compound; space group; system; theory; result
tetragonal Nb2Au3; #139; -; GGA-PBEsol; average DOS within approximately ±0.2 eV of the Fermi level 0.679 states/eV per atom
mitrofanovite Pt3Te4; R-3m; Lu substituting for Pt (next to 6 Te), 1 in 21; v2-sregTM; average DOS within approximately ±0.4 eV of the Fermi level 0.387 states/eV per atom
orthorhombic Mg2AgInS4; #42; -; HSE; "unit-cell parameter a 8.203 angstrom; unit cell dimension b 8.207 angstrom; lattice parameter c 11.24 angstrom; density 3.507 g/cm3; ⟨dNN⟩ 2.471 angstrom; average distance between In and its 4 nearest neighbours 2.466 angstrom"
zircon-type LuVO4; I41/amd; Br substituting for O, 1 in 24; N12; theoretical gap between the highest occupied and lowest unoccupied levels 0.341 eV